Calculated properties

## RuPt₂ in C2/m, #12
HSE results
density of states within about 0.4 eV of the Fermi energy: 0.847 states/eV per atom

## FeB-type HfSi
r²SCAN results
density of states within about 0.4 eV of the Fermi energy: 0.251 states/eV per atom
maximum phonon frequency at Γ (simulation cell): 408.9 1/cm

## Zr2SnSe5Te in Cm
rVV10 results
density of states within about 0.4 eV of the Fermi energy: 0.303 states/eV per atom
G_VRH: 12.87 GPa
E_VRH: 33.72 GPa
maximum phonon frequency at Γ (simulation cell): 231.4 1/cm
Poisson's ratio from the Hill-averaged bulk and shear moduli: 0.310

## Pb₂SiGeC₂ in P3m1, #156
rev-vdW-DF2 results
density of states within about 0.4 eV of the Fermi energy: 0.259 states/eV per atom

## Fe₉Sn₂Si in Immm, #71
HSE12s results
remark: doubtful: it relaxed to a cell whose proportions differ from the given one's by over 8%
density of states within about 0.4 eV of the Fermi energy: 0.339 states/eV per atom
spin polarisation near the Fermi level: -43.92 %
maximum atom-resolved spin moment: 3.253 μ_B

## BaNbO₃ in Cmmm, #65, using the SrNbO₃ cell parameters
rSCAN results
density of states within about 0.4 eV of the Fermi energy: 0.234 states/eV per atom

## Sr2CuO2Se in P4/mmm
HSE results
density of states within about 0.4 eV of the Fermi energy: 0.145 states/eV per atom

## TaCo3 in Fmmm
PBEsol+SOC results
density of states within about 0.4 eV of the Fermi energy: 1.223 states/eV per atom
maximum atom-resolved spin moment: 0.907 μ_B
maximum magnitude of the site-projected orbital moment: 0.064 μ_B